{"compound": "m-HfO2", "system": "Sr-Li pair (Sr(Hf)–Li(i)), charge 0, spin 1/2, about C1 symmetry, nucleus: O with 1 Li at 2.01 Å, 2 Hf at 2.02 to 2.10 Å, 1 O at 2.11 Å and 1 Sr at 2.46 Å, 2.11 Å from the atom with the most spin", "method": "DD-PBE0 on HSE06 geometries", "remark": "this charge is never the stable one", "isotropic part of the ¹⁷O hyperfine tensor [MHz]": -55.7, "uniaxial hyperfine constant b of the oxygen-17 nucleus (A∥ = a + 2b) [MHz]": -71.2, "¹⁷O nuclear quadrupole coupling e²Qq/h [MHz]": -6.43, "site spin magnetisation (Voronoi-cell integration) [electrons]": 0.429}
{"compound": "alpha-Al2O3", "space_group": "R-3c, no. 167", "system": "Ca-Si pair (Ca(Al)–Si(Al)), charge +1, spin 1/2, about C1 symmetry, nucleus: O with 4 Al at 1.84 to 1.98 Å, 2.8 Å from the atom with the most spin", "method": "PBEsol on HSE06 geometries", "isotropic part of the ¹⁷O hyperfine tensor [MHz]": -2.09, "uniaxial hyperfine constant b of the oxygen-17 nucleus (A∥ = a + 2b) [MHz]": -5.58, "¹⁷O nuclear quadrupole coupling e²Qq/h [MHz]": 1.90, "site spin magnetisation (Voronoi-cell integration) [electrons]": 0.034}
{"compound": "baddeleyite (ZrO2)", "system": "Cl-N pair (Cl(O)–N(O)), charge +1, spin 1/2, on the O site with 3 Zr at a mean 2.09 Å and the O site with 3 Zr at a mean 2.09 Å, about C1 symmetry, nucleus: O with 3 Zr at 2.04 to 2.22 Å, 2.77 Å from the atom with the most spin", "method": "HSE06 hybrid DFT", "remark": "this charge is never the stable one", "isotropic part of the ¹⁷O hyperfine tensor [MHz]": -10.2, "uniaxial hyperfine constant b of the oxygen-17 nucleus (A∥ = a + 2b) [MHz]": -5.24, "¹⁷O nuclear quadrupole coupling e²Qq/h [MHz]": -0.82, "quadrupole asymmetry parameter": 0.86, "site spin magnetisation (Voronoi-cell integration) [electrons]": 0.031, "l = 0 projected spin population in the atom's PAW sphere [electrons]": 0.001}
{"compound": "HfZrO4", "space_group": "Pc", "system": "Y on Hf's site next to Y on Zr's site, polar orthorhombic phase, Hf and Zr in alternate (001) planes, charge -1, spin 1/2, about C1 symmetry, nucleus: O with 2 Hf at 2.12 to 2.16 Å, 1 O at 2.36 Å and 1 Y at 2.38 Å, with the most spin", "method": "DD-PBE0 on HSE06 geometries", "remark": "this charge is never the stable one", "isotropic part of the ¹⁷O hyperfine tensor [MHz]": -45.4, "uniaxial hyperfine constant b of the oxygen-17 nucleus (A∥ = a + 2b) [MHz]": -99.4, "¹⁷O nuclear quadrupole coupling e²Qq/h [MHz]": -10.8, "site spin magnetisation (Voronoi-cell integration) [electrons]": 0.638}